Within rev-vdW-DF2, adsorbed CH3O on Ru(0001) with preadsorbed O at 11.8 atoms/nm² (periodic surface cell of 1.02 square nanometres) (remark: this method missed its lab check on clean surfaces) is found to have a formation energy (against CH4(g), H2O(g) and H2(g)) of 0.99 eV and a change in adsorption energy from the clean surface (positive if weaker) of 0.65 eV. Within rev-vdW-DF2, SiBr(CH3)2 adsorbed on Mo(110) (remark: this method missed its lab check; some starts fell apart, so it may be short-lived) is found to have a formation energy (against CH4(g), SiH4(g), HBr(g) and H2(g)) of -0.16 eV. Within optB88-vdW//rev-vdW-DF2, Hf(NH)I adsorbed on Hf/N-terminated HfN(100) (remark: the same calculation in rev-vdW-DF2 missed its lab check; the program warned about an electronic state) is found to have a formation energy (against Hf(s), HI(g), NH3(g) and H2(g)) of -3.64 eV. CNH adsorbed on Si-terminated NiSi2(111) was studied in RPBE//rev-vdW-DF2 (remark: the same calculation in rev-vdW-DF2 missed its lab check), where its formation energy (against CH4(g), NH3(g) and H2(g)) equals 3.21 eV.